Calculated properties

Compound  Space group  Theory  Result
La14ScMg  P4/mmm  r²SCAN  electrons per atom (filled shells, La 5d) 2.4; band centre from the Fermi level (filled shells, La 5d) -0.87 eV; electrons per atom (filled shells, La 4f) 0.1; band centre from the Fermi level (filled shells, La 4f) -0.54 eV; electrons per atom (filled shells, Sc 3d) 1.5; band centre from the Fermi level (filled shells, Sc 3d) -0.63 eV
Cs₂CePa₂Se₆  C2/m, No. 12  r²SCAN+rVV10  electrons per atom (filled shells, Pa 5f) 1.9; band centre from the Fermi level (filled shells, Pa 5f) -1.12 eV; electrons per atom (filled shells, Se 4p) 4.6; band centre from the Fermi level (filled shells, Se 4p) -3.67 eV
Ca₃Ga₂Ge₄  C2/m, No. 12  r²SCAN  electrons per atom (filled shells, Ge 4p) 3.3; band centre from the Fermi level (filled shells, Ge 4p) -2.88 eV
YRuIn  P2₁/m, No. 11  r²SCAN  electrons per atom (filled shells, In 5p) 2.0; band centre from the Fermi level (filled shells, In 5p) -2.80 eV
Sr₃RhCu₃  C2/m, No. 12  r²SCAN  electrons per atom (filled shells, Rh 4d) 8.9; band centre from the Fermi level (filled shells, Rh 4d) -1.83 eV; electrons per atom (filled shells, Cu 3d) 9.8; band centre from the Fermi level (filled shells, Cu 3d) -2.84 eV
CsCuUTe3  Cmcm  r²SCAN+rVV10  electrons per atom (filled shells, Cs 5p) 6.0; band centre from the valence band top (filled shells, Cs 5p) -8.67 eV; electrons per atom (filled shells, Cu 3d) 9.8; band centre from the valence band top (filled shells, Cu 3d) -2.14 eV; electrons per atom (filled shells, U 6d) 2.5; electrons per atom (filled shells, U 5f) 3.0
Mn₂NiAl  I-4m2, No. 119  r²SCAN  electrons per atom (filled shells, Mn 3d) 5.7; band centre from the Fermi level (filled shells, Mn 3d) -3.20 eV; electrons per atom (filled shells, Ni 3d) 8.9; band centre from the Fermi level (filled shells, Ni 3d) -2.42 eV; electrons per atom (filled shells, Al 3p) 2.8; band centre from the Fermi level (filled shells, Al 3p) -3.74 eV
Fr₂KBr₃  P-3m1, No. 164  r²SCAN+rVV10  electrons per atom (filled shells, K 3p) 6.0; band centre from the valence band top (filled shells, K 3p) -11.50 eV; electrons per atom (filled shells, Br 4p) 5.8; band centre from the valence band top (filled shells, Br 4p) -0.37 eV
LaGeS₃  Pna2₁, No. 33  r²SCAN  electrons per atom (filled shells, La 5d) 1.6; electrons per atom (filled shells, La 4f) 0.2; band centre from the Fermi level (filled shells, La 4f) -2.42 eV; electrons per atom (filled shells, Ge 4s) 1.5; band centre from the Fermi level (filled shells, Ge 4s) -8.43 eV; electrons per atom (filled shells, Ge 4p) 2.1
ScZrGa₄  Immm, No. 71  r²SCAN  electrons per atom (filled shells, Ga 4p) 2.3; band centre from the Fermi level (filled shells, Ga 4p) -3.95 eV
C₁₄H₁₉NO  Pc, No. 7  r²SCAN+rVV10  electrons per atom (filled shells, C 2p) 2.9; band centre from the valence band top (filled shells, C 2p) -4.45 eV; electrons per atom (filled shells, H 1s) 0.7; band centre from the valence band top (filled shells, H 1s) -5.15 eV; electrons per atom (filled shells, O 2p) 4.8; band centre from the valence band top (filled shells, O 2p) -3.26 eV
Lu₃TlN  Pm-3m, No. 221  r²SCAN  electrons per atom (filled shells, Lu 5d) 1.9; band centre from the Fermi level (filled shells, Lu 5d) -2.91 eV; electrons per atom (filled shells, Lu 4f) 14; band centre from the Fermi level (filled shells, Lu 4f) -5.43 eV; electrons per atom (filled shells, Tl 6s) 1.2; band centre from the Fermi level (filled shells, Tl 6s) -7.86 eV
Ca₃Au₂Ga₉  Immm, No. 71  r²SCAN  electrons per atom (filled shells, Au 5d) 9.6; band centre from the Fermi level (filled shells, Au 5d) -5.37 eV; electrons per atom (filled shells, Ga 4s) 1.1; band centre from the Fermi level (filled shells, Ga 4s) -6.81 eV; electrons per atom (filled shells, Ga 4p) 2.4; band centre from the Fermi level (filled shells, Ga 4p) -3.52 eV
Ga2Sn3  R-3c  r²SCAN  electrons per atom (filled shells, Sn 5p) 2.2; band centre from the Fermi level (filled shells, Sn 5p) -3.32 eV
Sc₂VGaC  P4/mmm, No. 123  r²SCAN  electrons per atom (filled shells, Sc 3d) 1.8; band centre from the Fermi level (filled shells, Sc 3d) -2.27 eV; electrons per atom (filled shells, V 3d) 3.7; band centre from the Fermi level (filled shells, V 3d) -1.89 eV; electrons per atom (filled shells, Ga 4s) 1.3; band centre from the Fermi level (filled shells, Ga 4s) -6.47 eV
Ca2AgAl4Si3  P-4m2  r²SCAN  electrons per atom (filled shells, Ag 4d) 9.7; band centre from the Fermi level (filled shells, Ag 4d) -6.13 eV; electrons per atom (filled shells, Al 3p) 2.3; band centre from the Fermi level (filled shells, Al 3p) -4.40 eV; electrons per atom (filled shells, Si 3p) 3.2; band centre from the Fermi level (filled shells, Si 3p) -4.03 eV
Pr₁₂Pt₇In  I4/mcm, No. 140  r²SCAN  electrons per atom (filled shells, In 5p) 2.2; band centre from the Fermi level (filled shells, In 5p) -1.45 eV
CaAg₈Zn₄  I4/mmm, No. 139  r²SCAN  electrons per atom (filled shells, Ag 4d) 9.9; band centre from the Fermi level (filled shells, Ag 4d) -5.07 eV; electrons per atom (filled shells, Zn 3d) 10; band centre from the Fermi level (filled shells, Zn 3d) -7.71 eV
MgSb₂Se₄  Cmc2₁, No. 36  r²SCAN+rVV10  electrons per atom (filled shells, Sb 5s) 1.9; band centre from the valence band top (filled shells, Sb 5s) -8.42 eV; electrons per atom (filled shells, Sb 5p) 2.5; electrons per atom (filled shells, Se 4p) 4.7; band centre from the valence band top (filled shells, Se 4p) -2.55 eV
NiCuAl  Pnma, No. 62  r²SCAN  electrons per atom (filled shells, Ni 3d) 9.0; band centre from the Fermi level (filled shells, Ni 3d) -1.93 eV; electrons per atom (filled shells, Cu 3d) 9.7; band centre from the Fermi level (filled shells, Cu 3d) -3.62 eV; electrons per atom (filled shells, Al 3p) 2.6; band centre from the Fermi level (filled shells, Al 3p) -4.27 eV
Er-211 (Er211)  -  r²SCAN+U  electrons per atom (filled shells, O 2p) 5.1; band centre from the valence band top (filled shells, O 2p) -1.98 eV
Ga₂Te₅ (digallium pentatelluride)  Cmc2₁, No. 36  r²SCAN+rVV10  electrons per atom (filled shells, Ga 4s) 1.2; band centre from the valence band top (filled shells, Ga 4s) -6.82 eV; electrons per atom (filled shells, Ga 4p) 1.8; electrons per atom (filled shells, Te 5s) 1.8; band centre from the valence band top (filled shells, Te 5s) -10.87 eV; electrons per atom (filled shells, Te 5p) 4.1
WNi₉In₂  P4/mmm, No. 123  r²SCAN  electrons per atom (filled shells, W 5d) 5.0; band centre from the Fermi level (filled shells, W 5d) -4.07 eV; electrons per atom (filled shells, Ni 3d) 8.9; band centre from the Fermi level (filled shells, Ni 3d) -2.02 eV; electrons per atom (filled shells, In 5s) 1.3; band centre from the Fermi level (filled shells, In 5s) -6.82 eV
Fe₄Ni₁₅Zn  P4/mmm, No. 123  r²SCAN  electrons per atom (filled shells, Fe 3d) 6.6; band centre from the Fermi level (filled shells, Fe 3d) -3.75 eV; electrons per atom (filled shells, Ni 3d) 8.8; band centre from the Fermi level (filled shells, Ni 3d) -2.37 eV; electrons per atom (filled shells, Zn 3d) 10; band centre from the Fermi level (filled shells, Zn 3d) -7.33 eV
SrZrTe₄  Cmcm, No. 63  r²SCAN+rVV10  electrons per atom (filled shells, Zr 4d) 2.9; band centre from the Fermi level (filled shells, Zr 4d) -2.37 eV; electrons per atom (filled shells, Te 5s) 1.8; band centre from the Fermi level (filled shells, Te 5s) -10.69 eV; electrons per atom (filled shells, Te 5p) 4.6; band centre from the Fermi level (filled shells, Te 5p) -2.20 eV
PbMo₃(BO₃)₄  C2, No. 5  r²SCAN+U  electrons per atom (filled shells, B 2p) 1.0; band centre from the valence band top (filled shells, B 2p) -5.94 eV; electrons per atom (filled shells, O 2p) 4.9; band centre from the valence band top (filled shells, O 2p) -4.37 eV
ZrTiGa₂  P4/mmm, No. 123  r²SCAN  electrons per atom (filled shells, Ga 4p) 2.3; band centre from the Fermi level (filled shells, Ga 4p) -3.04 eV
Y₃Rh₉Si₂Bi₃  P-62m, No. 189  r²SCAN  electrons per atom (filled shells, Y 4d) 2.0; band centre from the Fermi level (filled shells, Y 4d) -2.99 eV; electrons per atom (filled shells, Rh 4d) 8.4; band centre from the Fermi level (filled shells, Rh 4d) -2.80 eV; electrons per atom (filled shells, Si 3p) 2.7; band centre from the Fermi level (filled shells, Si 3p) -4.55 eV
Sr₃Zn₂Ga₄  C2/m, No. 12  r²SCAN  electrons per atom (filled shells, Zn 3d) 10; band centre from the Fermi level (filled shells, Zn 3d) -7.29 eV; electrons per atom (filled shells, Ga 4s) 1.4; band centre from the Fermi level (filled shells, Ga 4s) -6.17 eV; electrons per atom (filled shells, Ga 4p) 3.0; band centre from the Fermi level (filled shells, Ga 4p) -1.81 eV
ScPd6Ge  Amm2  r²SCAN  electrons per atom (filled shells, Sc 3d) 1.7; band centre from the Fermi level (filled shells, Sc 3d) -2.98 eV; electrons per atom (filled shells, Pd 4d) 9.3; band centre from the Fermi level (filled shells, Pd 4d) -2.97 eV; electrons per atom (filled shells, Ge 4s) 1.4; band centre from the Fermi level (filled shells, Ge 4s) -9.18 eV
NiIr₃B₃  R-3, No. 148  r²SCAN  electrons per atom (filled shells, Ni 3d) 8.7; band centre from the Fermi level (filled shells, Ni 3d) -2.82 eV; electrons per atom (filled shells, Ir 5d) 7.8; band centre from the Fermi level (filled shells, Ir 5d) -4.06 eV; electrons per atom (filled shells, B 2p) 2.5; band centre from the Fermi level (filled shells, B 2p) -5.54 eV
Ag₂SiF₈  C2/m, No. 12  r²SCAN  electrons per atom (filled shells, Ag 4d) 9.3; band centre from the valence band top (filled shells, Ag 4d) -2.17 eV; electrons per atom (filled shells, Si 3p) 0.6; band centre from the valence band top (filled shells, Si 3p) -5.40 eV; electrons per atom (filled shells, F 2p) 5.6; band centre from the valence band top (filled shells, F 2p) -3.20 eV